Within LDA, Ca2H3Br (P-3m1) (-0.8% uniaxial strain along [0001]) is found to have a calculated minimum direct band gap of 1.524 eV.
Within M08-HX, NaBaLaBr6 (P3) (-0.5% biaxial strain in the (0001) plane) is found to have a calculated minimum direct band gap of 7.256 eV.
Within M06-SX, Cd2Zn4Se3Te3 (P3m1) is found to have a calculated minimum direct band gap of 1.034 eV.
Within mBEEF, K4Li2AlGaP4 (I222) (-0.75% biaxial strain in the (001) plane) is found to have a calculated minimum direct band gap of 2.451 eV.
Within GW (G0W0@PBE), NaBaTiBiO6 (F-43m) (-1% biaxial strain in the (001) plane) is found to have a calculated minimum direct band gap of 2.617 eV.
Within r2SCAN, GeO2 (Pbca) (on the lattice of TiO2) is found to have a calculated minimum direct band gap of 1.553 eV. As measured, unstrained GeO2 (rutile, P42/mnm) has a band gap of 4.68 eV.
Within PBEsol+D3(BJ), Zn2Cd2SSeTe2 (Amm2) (-0.8% biaxial strain in the (001) plane) is found to have a calculated minimum direct band gap of 0.606 eV.
AgAlGeS4 (C2) was studied in HSE06, where its calculated minimum direct band gap equals 2.730 eV.
Ba4GaTaO8 (Cmmm) was studied in PBEsol, where its calculated minimum direct band gap equals 3.346 eV.
Within DD-RSH-CAM, h-WO3 (P6/mmm) (-1% biaxial strain in the (11-20) plane) is found to have a calculated minimum direct band gap of 2.809 eV. In the lab, unstrained WO3 (P21/c) shows a smallest direct gap of 3.5 eV (direct optical gap, photoelectrochemical).
Within vdW-DF2, C20H16Br2 (P-1) (at 6 GPa) is found to have a calculated minimum direct band gap of 3.078 eV.
NaYAg2Cl6 (R3) (at 6 GPa) was studied in GW (G0W0@HSE06), where its calculated minimum direct band gap equals 5.559 eV.
C12H18P2O5 (P1) (at 1.5 GPa) was studied in rVV10, where its calculated minimum direct band gap equals 1.845 eV.
Within M06-SX, Sn4H8N2S2 (C2/c) is found to have a calculated minimum direct band gap of 3.113 eV.
YGeTaO6 (P312) (-2% biaxial strain in the (0001) plane) was studied in HSE06, where its calculated minimum direct band gap equals 5.500 eV and its median energy of optical excitations equals 11.06 eV.
BaHfN2O8 (P-3m1) was studied in DD-RSH-CAM, where its calculated minimum direct band gap equals 7.130 eV and its median energy of optical excitations equals 14.46 eV.
Within ωB97X, montroydite (HgO) (-2.4% biaxial strain in the (010) plane, other dimensions held) is found to have a calculated minimum direct band gap of 7.854 eV.
LaSiTe3 (P-31m) was studied in RS-DDH, where its calculated minimum direct band gap equals 1.692 eV.
Within DSH, WMoAs2Br2 (P3m1) (-1% biaxial strain in the (0001) plane) is found to have a calculated minimum direct band gap of 1.389 eV.
LaAuZnSb2 (P3m1) was studied in HSE06, where its calculated minimum direct band gap equals 0.198 eV.
In3Al2P4As (Imm2) was studied in PBEsol, where its calculated minimum direct band gap equals 1.117 eV.
In2O3 (Cmc21) was studied in HSEsol, where its calculated minimum direct band gap equals 2.634 eV. When In2O3 (Ia-3) is measured, the band gap is 2.6 eV.
Li2CdSiSe3Te (Cm) (at 0.5 GPa) was studied in HSE06, where its calculated minimum direct band gap equals 2.541 eV.
Within r2SCANh, C4H20Cl6Ir2O6 (P-1) (-0.8% biaxial strain in the (001) plane) is found to have a calculated minimum direct band gap of 3.432 eV.